WTeO6 (P3) by MACE-MPA-0 (machine-learned potential) => transverse sound velocity vt of the polycrystalline aggregate 3.675 km s⁻¹, Debye temperature from elastic constants 511.0 K